A Zn atom (neighbours O at 1.89, 1.94, 2.00 and 2.05 Å; nearest metal Zn at 2.86 Å; 2.51 Å from the defect) at interstitial H (charge 0; as H on metal; nearest metals Zn at 1.7 Å, Zn at 1.8 Å, Zn at 2.5 Å, Zn at 2.8 Å and Zn at 2.8 Å) in amorphous In-Zn oxide (In:Zn = 1:3) was studied in r²SCAN (remark: a learned potential made the glass; the structure isn't a minimum in HSE06; this form is never the stable one in HSE06), where its s-orbital spin population in the atom's PAW sphere equals -0.002 electrons, its p-projected spin density integrated over the atomic PAW sphere equals -0.002 electrons and its n<sub>d</sub>↑ − n<sub>d</sub>↓ in the atom's PAW sphere equals 0.009 electrons.
Within HSE06 on r2SCAN geometries, an O atom (neighbours Ga at 1.82 Å (which has 3 O), Zn at 1.96 Å (4 O), In at 2.06 Å (4 O); 2.75 Å from the defect) at an O vacancy holding one H (charge 0; as H on metal; the missing O was bonded to 2 In and 1 Ga; nearest metals Ga at 1.8 Å, In at 2.2 Å, In at 2.4 Å, Ga at 3.3 Å and Zn at 3.3 Å) in underdense amorphous InGaZnO<sub>4</sub> of density 4.75 g/cm³ (remark: a learned potential made the glass; it may ionize in a larger cell; this form is never the stable one in HSE06) is found to have a s-orbital spin population in the atom's PAW sphere of 0.008 electrons and a p-projected spin density integrated over the atomic PAW sphere of 0.026 electrons.
An O atom (neighbours Ga at 1.88 Å (which has 4 O), Zn at 1.95 Å (4 O), Zn at 2.13 Å (5 O), Zn at 2.25 Å (5 O); 2.31 Å from the defect) at interstitial H (charge 0; as H on metal; nearest metals Zn at 1.7 Å, Ga at 2.8 Å, Ga at 2.8 Å, Zn at 3.0 Å and Zn at 3.1 Å) in a-In–Ga–Zn–O with cation ratio In:Ga:Zn = 1:3:2 was studied in HSE06 on r2SCAN geometries (remark: a learned potential made the glass; the structure isn't a minimum in HSE06; this form is never the stable one in HSE06), where its s-orbital spin population in the atom's PAW sphere equals 0.007 electrons and its p-projected spin density integrated over the atomic PAW sphere equals 0.137 electrons.
An O atom (neighbours Ga at 1.84 Å (which has 4 O), Ga at 1.86 Å (3 O), Ga at 1.94 Å (5 O); 3.21 Å from the defect) at an O vacancy holding one H (charge 0; as H on metal; the missing O was bonded to 3 Ga; nearest metals Ga at 1.6 Å, Ga at 1.8 Å, Ga at 2.0 Å, Ga at 3.5 Å and Ga at 3.5 Å) in amorphous Ga-Zn oxide (Ga:Zn = 5:1) was studied in LAK on r2SCAN geometries (remark: a learned potential made the glass; the structure isn't a minimum in HSE06; this form is never the stable one in HSE06), where its s-orbital spin population in the atom's PAW sphere equals 0.005 electrons and its p-projected spin density integrated over the atomic PAW sphere equals 0.070 electrons.
A Zn atom (neighbours O at 1.88, 1.91 and 1.97 Å; nearest metal Ga at 2.88 Å; 2.0 Å from the defect) at an O vacancy (charge +1; the missing O was bonded to 1 Ga and 3 Zn; nearest metals Ga at 1.6 Å, Zn at 2.0 Å, Zn at 2.1 Å, Zn at 2.3 Å and Zn at 3.3 Å) in a-In–Ga–Zn–O with cation ratio In:Ga:Zn = 1:1:2 was studied in LAK on r2SCAN geometries (remark: a learned potential made the glass; this form is never the stable one in HSE06), where its s-orbital spin population in the atom's PAW sphere equals 0.003 electrons, its p-projected spin density integrated over the atomic PAW sphere equals 0.017 electrons and its n<sub>d</sub>↑ − n<sub>d</sub>↓ in the atom's PAW sphere equals 0.019 electrons.
An O atom (neighbours Ga at 1.94 Å (which has 4 O), Zn at 2.00 Å (4 O), Zn at 2.03 Å (4 O), Zn at 2.09 Å (4 O); 2.73 Å from the defect) at an O vacancy (charge +1; the missing O was bonded to 1 In, 1 Ga and 2 Zn; nearest metals Ga at 1.8 Å, Zn at 2.2 Å, In at 2.5 Å, Zn at 2.6 Å and Zn at 3.2 Å) in a-In–Ga–Zn–O with cation ratio In:Ga:Zn = 1:1:4 was studied in HSE06 on r2SCAN geometries (remark: a learned potential made the glass; this form is never the stable one in HSE06), where its s-orbital spin population in the atom's PAW sphere equals 0.007 electrons and its p-projected spin density integrated over the atomic PAW sphere equals 0.061 electrons.
Within r²SCAN, a Ga atom (neighbours O at 1.82, 1.82 and 1.87 Å; nearest metal Zn at 2.71 Å; 1.87 Å from the defect) at an O vacancy (charge +1; the missing O was bonded to 2 Ga and 1 Zn; nearest metals Ga at 1.9 Å, Zn at 2.2 Å, Ga at 2.9 Å, Ga at 3.0 Å and Ga at 3.6 Å) in amorphous Ga-Zn oxide (Ga:Zn = 1:1) (remark: a learned potential made the glass; this form is never the stable one in HSE06) is found to have a s-orbital spin population in the atom's PAW sphere of 0.040 electrons, a p-projected spin density integrated over the atomic PAW sphere of 0.075 electrons and a n<sub>d</sub>↑ − n<sub>d</sub>↓ in the atom's PAW sphere of 0.015 electrons.